Computed values

Within r²SCAN, TiFeSi in Pnma is found to have a magnetic moment per atom of 0.66 μB per atom.

Within r²SCAN, Sr2OSe in Pmmn is found to have a magnetic moment per atom of 0.00 μB per atom.

Within r2SCAN+rVV10, Sc3Sb2Te in Immm is found to have a magnetic moment per atom of 0.00 μB per atom.

Within HSE, BaHoCuTe3 in Cmcm (remark: 4f moments left out) is found to have a magnetic moment per atom of 0.00 μB per atom.

Within r2SCAN+U, Rb2NaCrF6 in Fm-3m (remark: the magnetic order is undecided) is found to have a magnetic moment per atom of 0.30 μB per atom.

Within r²SCAN, Sc15WRu8OsPt7 in R3m is found to have a magnetic moment per atom of 0.00 μB per atom.

Within r2SCAN+rVV10, CaMgP8 in P-1 is found to have a magnetic moment per atom of 0.00 μB per atom.

Within r²SCAN, argentic fluoride in I4/mcm is found to have a magnetic moment per atom of 0.00 μB per atom.